Simulation summary

crystal & theory & remark & result \\
\hline
P-4m2 Si3Ge(110) [diamond structure (100)] on Cmc21 SrBi2Ta2O9(100) & r2SCAN+rVV10 & - & work of separation 3.17 J/m²; shortest distance across 1.64 Å; interface dipole 2.31 eV \\
cubic NaBr(100) covered by orthorhombic KCuO2(010) & r2SCAN+rVV10 & - & work of separation 0.171 J/m²; shortest distance across 3.21 Å; interface dipole -0.548 eV \\
I4/mmm TaNi2(001) on C2/m Al2O3(100), fit 2 & r2SCAN+rVV10 & this method failed a lab check: work of separation & work of separation 0.709 J/m² \\
cubic Ge(100) covered by tetragonal NaMgAs(001) & r2SCAN+rVV10 & - & work of separation 0.682 J/m²; shortest distance across 2.59 Å; interface dipole -2.11 eV \\
tetragonal YPO4(110) covered by face-centered cubic Ag(111) & r2SCAN+rVV10 & this method failed a lab check: work of separation & work of separation 0.584 J/m² \\
P21/m ZrSe3(001) on Pm-3m SrTiO3(110) & r2SCAN+rVV10 & - & work of separation 0.378 J/m²; shortest distance across 3.33 Å; interface dipole -0.231 eV \\
P2/c InNbO4(110) on F-43m ZnTe(110) & r2SCAN+rVV10 & - & work of separation 0.478 J/m²; shortest distance across 1.94 Å; interface dipole -0.00587 eV \\
cubic RbCl(100) covered by cubic ZrN(100) & r2SCAN+rVV10 & this method failed a lab check: work of separation & work of separation 0.427 J/m² \\
I4/mmm OsAl2(001) on Fm-3m SrO(100) & r2SCAN+rVV10 & - & work of separation 0.966 J/m²; shortest distance across 1.83 Å; interface dipole 2.75 eV \\
orthorhombic YAlO3(001) covered by sillenite-type Bi12GeO20(110), fit 2 & r2SCAN+rVV10 & - & work of separation 1.24 J/m²; shortest distance across 1.89 Å; interface dipole -0.718 eV \\
cubic Cu3VS4(110) covered by orthorhombic Ca2Ga2O5(010) & r2SCAN+rVV10 & - & work of separation 1.14 J/m²; shortest distance across 1.89 Å; interface dipole 0.270 eV \\
monoclinic HfS3(001) covered by bcc Cr(110) & r2SCAN+rVV10 & this method failed a lab check: work of separation & work of separation 2.18 J/m² \\
tetragonal CuInSe2(103) covered by hexagonal K3As(10-10) & r2SCAN+rVV10 & - & work of separation 1.06 J/m²; shortest distance across 2.46 Å; interface dipole -2.84 eV \\
Im-3m Li(100) on Pm-3m NdZn(100), fit 4 & r2SCAN+rVV10 & - & work of separation 1.60 J/m²; shortest distance across 2.52 Å; contact potential -1.00 eV \\
orthorhombic Ca2SiO4(100) covered by tetragonal AlInP2(100) [zincblende (110)] & r2SCAN+rVV10 & - & work of separation 0.646 J/m²; shortest distance across 1.81 Å; interface dipole 2.00 eV \\
P63/mmc Sr(0001) on R-3m KLaO2(0001) & r2SCAN+rVV10 & this method failed a lab check: work of separation & work of separation 0.133 J/m² \\